First-principles data

compound	symmetry	system	functional	remark	substitutional energy [eV]
Cr1 Cu3 Pt4	C2/m, #12	substitutional gold impurity at the copper site (next to 4 Cr and 8 Pt), sublattice concentration 1/12	MACE-MPA-0 (machine-learned potential)	-	0.74
B11 TiAu	P4/nmm, #129	substitutional germanium impurity at the titanium site, sublattice concentration 1/16	GGA-PBEsol	-	0.73
As4 Ga3 In3 P2	P3m1, #156	substitutional silicon impurity at the indium site (next to 4 P), sublattice concentration 1/9	LDA	doubtful: it includes the strain energy of another functional's geometry	0.66
Ti3VWC5	R3m	P substituting for C (site 4 of 5), 1 in 20	SevenNet-0 (machine-learned potential)	-	-0.14
In7 Sn3	P6_3mc, #186	substitutional lead impurity at the indium site (6-fold site), sublattice concentration 1/28	GGA-PBEsol	-	0.09
BaMgLaRuO6	I-4	Rb substituting for Ba, 1 in 4	PET-OMat-S (machine-learned potential)	not the ground state	3.61
Hf1 Pd1 Si1	Pnma, #62	substitutional arsenic impurity at the silicon site, sublattice concentration 1/8	GGA-PBEsol	-	0.28
C2 N2 Nb3 Ti1	R3m, #160	substitutional selenium impurity at the carbon site (next to 3 Nb and 3 Ti), sublattice concentration 1/8	GGA-PBEsol	doubtful	2.44
Au2 Cu2 Sn1	P4/mbm, #127	substitutional lead impurity at the tin site, sublattice concentration 1/6	r2SCAN+SOC	doubtful: it includes the strain energy of another functional's geometry	0.32
Si3 W5	C2/c, #15	substitutional hafnium impurity at the tungsten site (15-fold site), sublattice concentration 1/20	MS-B86bl	doubtful: it includes the strain energy of another functional's geometry	-1.21
Ga2 In3 P5	C2, #5	substitutional germanium impurity at the phosphorus site (site 1 of 3), sublattice concentration 1/15	HSE06	doubtful: it includes the strain energy of another functional's geometry	2.04
Mo1 Pd4 W1	P4/mmm, #123	substitutional niobium impurity at the tungsten site, sublattice concentration 1/9	r2SCAN+SOC	doubtful: it includes the strain energy of another functional's geometry	-1.03
As4 Be1 Mg1 Si2	I-4, #82	substitutional antimony impurity at the silicon site (site 2 of 2), sublattice concentration 1/16	r²SCAN	doubtful	1.37
L12 TiPt3	-	substitutional lutetium impurity at the titanium site, sublattice concentration 1/8	optB88-vdW	doubtful: it includes the strain energy of another functional's geometry	-1.18
CoSb2-type IrN2	-	substitutional sulfur impurity at the nitrogen site (site 1 of 2), sublattice concentration 1/32	HSE06	doubtful: it includes the strain energy of another functional's geometry	0.77
Bi1 Br6 In1 Tl2	R3, #146	substitutional iodine impurity at the bromine site (site 2 of 2), sublattice concentration 1/18	MS0	doubtful: it includes the strain energy of another functional's geometry	0.40
Al3 Ga5 S4 Se4	P3m1, #156	substitutional tellurium impurity at the sulfur site (site 1 of 4), sublattice concentration 1/12	HSE06+D3(BJ)	doubtful: it includes the strain energy of another functional's geometry	1.40
Mg2 Pd3 Y1	P4/mmm, #123	substitutional calcium impurity at the yttrium site, sublattice concentration 1/4	r²SCAN	-	0.46
Ta2Zn3Al3	Pmmm	In substituting for Zn (next to 4 Al, 4 Ta and 4 Zn), 1 in 12	HSE06	-	1.07
Ag5 Ca2 Zn2	P4/mmm, #123	substitutional cadmium impurity at the zinc site, sublattice concentration 1/8	WC	doubtful: it includes the strain energy of another functional's geometry	0.19
La4Ge2As	I-42d	Si substituting for As, 1 in 4	HSE06	-	1.73
Ti3Cu2O	P4132	Ni substituting for Cu, 1 in 8	AM05	doubtful: it includes the strain energy of another functional's geometry	-0.40
Al1 N6 Sc5	P-3m1, #164	substitutional hafnium impurity at the scandium site (site 3 of 3), sublattice concentration 1/20	vdW-DF3-opt1	doubtful: it includes the strain energy of another functional's geometry	-0.59
Ba1 Si2	Pnma, #62	substitutional palladium impurity at the silicon site (site 3 of 3), sublattice concentration 1/16	PET-OMat-S (machine-learned potential)	-	0.52
In2 O4 Sr1	Fd-3m, #227	substitutional sulfur impurity at the oxygen site, sublattice concentration 1/16	GGA-PBEsol	-	2.05
Ti3Rh	Cmcm	Nb substituting for Ti (site 1 of 2), 1 in 24	PET-MAD-S 1.6 (machine-learned potential)	-	0.12
Hf3 In3 Rh2	P31m, #157	substitutional tin impurity at the indium site, sublattice concentration 1/18	GGA-PBEsol	-	-0.27
Au5 Bi1 Cu1	P4/mmm, #123	substitutional silver impurity at the copper site, sublattice concentration 1/4	rMS-RPBEl	doubtful: it includes the strain energy of another functional's geometry	0.05
LaGaSbBi	P21	Sn substituting for Bi, 1 in 8	GGA-PBEsol	doubtful	0.17
Hg1 Mg1 Te2	Pmn2_1, #31	substitutional indium impurity at the mercury site, sublattice concentration 1/8	HSE06	-	0.39
cubic TaC	-	substitutional platinum impurity at the tantalum site, sublattice concentration 1/16	vdW-DF2	doubtful: it includes the strain energy of another functional's geometry	5.18
Ba1 O3 Sn1	Imma, #74	substitutional indium impurity at the tin site, sublattice concentration 1/6	r²SCAN	doubtful	2.16